{"formula": "IrCo4Al5", "sg": "Cmmm", "case": "(100) surface, 8.1 Å film", "xc": "OFR2", "work function φ [eV]": 4.87}
{"formula": "Ti2Pd2Ag", "sg": "P4/mbm", "case": "(100) surface, 3.7 Å film", "xc": "HSE06 hybrid DFT", "work function φ [eV]": 3.98}
{"formula": "Ga3ZnLa", "case": "(100) film, ≈9 Å thick, Ga → Al substitution at the outermost Ga sites", "xc": "AM05", "work function φ [eV]": 3.73}
{"formula": "Pt3Ti", "case": "(100) film, ≈8 Å thick, Pt → Ni substitution at the outermost Pt sites", "xc": "DFT-LDA", "work function φ [eV]": 3.74}